- Ag2Ga [P-62m, No. 189]: DFT-PBE (remark: doubtful) DOS(EF) 0.354 states/eV per atom
- PdNiSn2 [Pmn21]: DFT-PBEsol DOS(EF) 0.258 states/eV per atom
- LaAgO2 [P-6m2, No. 187], -3% biaxial strain in the (0001) plane: PBEsol+D3 DOS(EF) 0.044 states/eV per atom
- B2NSb [P3m1, No. 156], +2% biaxial strain in the (0001) plane: DFT-PBE DOS(EF) 0.233 states/eV per atom, energy relative to the unstrained structure 7.057 meV/atom, ⟨σ∥⟩ (tension positive) 4.674 GPa
- Ta5Nb [P2/m], +2.4% uniaxial strain along [001]: DFT-r2SCAN DOS(EF) 1.254 states/eV per atom, energy relative to the unstrained structure 5.457 meV/atom, uniaxial tensile stress (negative in compression) 4.071 GPa
- CoNiSi [F-43m, No. 216]: DFT (LDA) DOS(EF) 1.495 states/eV per atom, average band velocity magnitude at EF 1.943 10⁵ m/s, spin polarisation near the Fermi level -57.80 %, highest spin moment of any atom 0.812 μ_B
- MgCoO2 [R-3m, No. 166]: DFT (LDA) DOS(EF) 0.719 states/eV per atom, average band velocity magnitude at EF 1.382 10⁵ m/s, spin polarisation near the Fermi level -100 %, highest spin moment of any atom 2.528 μ_B
- TaIrAl2 [I-4m2], +2.4% uniaxial strain along [110], other dimensions held: DFT-PBE DOS(EF) 0.563 states/eV per atom, average band velocity magnitude at EF 3.435 10⁵ m/s
- AgNdO2 [I4_1/amd, No. 141]: DFT-r2SCAN DOS(EF) 0.028 states/eV per atom, spin polarisation near the Fermi level 80.15 %, highest spin moment of any atom 2.900 μ_B
- Bi2SbS3 [P-3m1, No. 164]: LAK (remark: doubtful) DOS(EF) 0.497 states/eV per atom
- ZrTiSi4 [Amm2, No. 38]: DFT-PBE DOS(EF) 0.205 states/eV per atom
- PdNi [R-3m, No. 166], -1.5% biaxial strain in the (0001) plane: DFT-PBE DOS(EF) 1.669 states/eV per atom, average band velocity magnitude at EF 2.933 10⁵ m/s, spin polarisation near the Fermi level -81.34 %, highest spin moment of any atom 0.852 μ_B, energy relative to the unstrained structure 6.482 meV/atom, ⟨σ∥⟩ (tension positive) -5.353 GPa
- MgP2ZrS6, ultrathin sheet: DFT-PBEsol DOS(EF) 0.510 states/eV per atom
- Mo4HgPb [C2/m, No. 12], at 6 GPa: DFT-PBEsol DOS(EF) 0.682 states/eV per atom
- TiHfGe2 [P-6m2, No. 187]: r2SCAN+rVV10 DOS(EF) 0.622 states/eV per atom, average band velocity magnitude at EF 4.886 10⁵ m/s
- TaGaB4 [Pmmm, No. 47]: DFT-PBEsol DOS(EF) 0.217 states/eV per atom
- Ga2PSb [R-3m, No. 166]: DFT-PBEsol DOS(EF) 0.428 states/eV per atom, average band velocity magnitude at EF 11.58 10⁵ m/s
- SnGeTe2 [Pmn21], at 2 GPa: DFT (LDA) DOS(EF) 0.067 states/eV per atom
- HgAu2N [P4/mmm, No. 123]: DFT-r2SCAN DOS(EF) 0.197 states/eV per atom, average band velocity magnitude at EF 6.394 10⁵ m/s
- Pb2TiRuO6 [Fm-3m, No. 225]: DFT-r2SCAN DOS(EF) 0.238 states/eV per atom, spin polarisation near the Fermi level -100 %, highest spin moment of any atom 1.127 μ_B
- TaNbC2 [P-6m2, No. 187], +2.25% biaxial strain in the (10-10) plane, other dimensions held: DFT-r2SCAN DOS(EF) 0.820 states/eV per atom, average band velocity magnitude at EF 3.627 10⁵ m/s
- ZrNb2 [Fmmm, No. 69]: DFT-PBE DOS(EF) 1.597 states/eV per atom, average band velocity magnitude at EF 3.991 10⁵ m/s
- PtPdZn2 [Pmmm, No. 47], +2% biaxial strain in the (001) plane, other dimensions held: DFT-PBEsol DOS(EF) 0.206 states/eV per atom, average band velocity magnitude at EF 10.88 10⁵ m/s, energy relative to the unstrained structure 13.12 meV/atom, ⟨σ∥⟩ (tension positive) 7.456 GPa
- Mg2SbI [P-6m2, No. 187], at 0.5 GPa: PBEsol+SOC DOS(EF) 0.097 states/eV per atom
- TiCr3O6 [R3, No. 146]: DFT-PBEsol DOS(EF) 0.383 states/eV per atom, spin polarisation near the Fermi level -100 %, highest spin moment of any atom 2.163 μ_B
- ZnSiPBi [R3m, No. 160], at 1 GPa: DFT-PBE (remark: doubtful: the k-mesh, or the interpolation on it, may be too coarse) DOS(EF) 0.651 states/eV per atom, average band velocity magnitude at EF 5.225 10⁵ m/s
- WSeTe [P3m1], at 2 GPa: DFT-PBE DOS(EF) 0.310 states/eV per atom, average band velocity magnitude at EF 3.654 10⁵ m/s
- TaTi2MoCN3 [P3m1, No. 156], on the lattice of TaMoW2CN3: DFT-PBE DOS(EF) 0.504 states/eV per atom, spin polarisation near the Fermi level -4.01 %, highest spin moment of any atom 0.381 μ_B
- SnGe [C2/m, No. 12], +0.75% biaxial strain in the (001) plane: DFT-PBEsol DOS(EF) 0.497 states/eV per atom, energy relative to the unstrained structure 0.887 meV/atom, ⟨σ∥⟩ (tension positive) 0.853 GPa
- NbMoS2Se2 [P-6m2, No. 187], at 6 GPa: TPSS DOS(EF) 0.549 states/eV per atom
- RuNiAl2 [P4/mmm, No. 123]: DFT-PBE DOS(EF) 0.344 states/eV per atom, average band velocity magnitude at EF 5.385 10⁵ m/s
- TaMoC2 [R-3m, No. 166], +3.6% biaxial strain in the (10-10) plane, other dimensions held: DFT-PBEsol DOS(EF) 0.476 states/eV per atom, average band velocity magnitude at EF 5.794 10⁵ m/s, energy relative to the unstrained structure 64.90 meV/atom, ⟨σ∥⟩ (tension positive) 25.04 GPa